Simulation summary

HSE06 hybrid DFT predicts that the Co3Pt4Ni2(001) surface (#12) (film 15.0 angstroms in thickness) has a net spin moment of 1.1 Bohr magnetons per atom.
r2SCAN meta-GGA gives a V_{Mo}^{0} center (next to 3 Al, 10 Mo and 1 Ti) in TiMo6Al (#12) (24-site supercell) an average DOS within approximately ±0.4 eV of the Fermi level of 0.750 states/eV per atom.
r2SCAN+rVV10 gives Pt substituting for Si in Cr3Si (Pm-3n) (1 in 8) an average DOS within approximately ±0.4 eV of the Fermi level of 0.683 states/eV per atom.
HSE06 hybrid DFT gives the FeIr3Ga2(101) surface (#123) (film 11.4 angstroms in thickness) a net spin moment of 0.7 Bohr magnetons per atom.
r2SCAN meta-GGA gives a (110) film of RuPtP (around 8 angstroms thick, outermost platinum swapped out for gold) an average DOS within approximately ±0.2 eV of the Fermi level of 0.537 states/eV per atom.
DFT (PBEsol) predicts that a Zn_{Fe} center (site 3 of 3) in Ba3TiFe2O9 (#164) (1-in-4 replacement) has a substitution energy of 0.5 eV.
r2SCAN meta-GGA predicts that a V_{Si}^{0} center in BaAlSiF (#129) (32-site supercell) (remark: doubtful: the moment doesn't fit the electron count, so bands are partly filled on this k-mesh) has a total spin moment per cell of 0.889 μB and a maximum atom-resolved spin moment of 0.055 μB.
DFT (PBEsol) gives Co4NiCu2 (#160) (remark: without LO-TO splitting) a maximum zone-center phonon frequency (no LO-TO splitting) of 302 cm-1.
r2SCAN meta-GGA predicts that the SrGeF6(11-20) surface (#166) (film 10.7 angstroms in thickness) has a conduction band minimum below the vacuum level of 3.1 eV.
SevenNet-0 (machine-learned potential) predicts that HfTiIr2Ni4Ge4 (#107) has a formation enthalpy of -0.5 eV/atom.
MVS predicts that the LaO2(010) surface (#12) (film 10.2 angstroms in thickness) has a calculated bandgap of 3.2 eV.
HSE06 hybrid DFT gives the Mg2Cd3STe4(100) surface (#44) (film 4.5 angstroms in thickness) a mean nearest-neighbour distance of 2.611 angstrom, a distance between the top and bottom atomic planes of the slab of 3.348 angstrom and a shortest nearest-neighbor distance of 2.382 angstrom.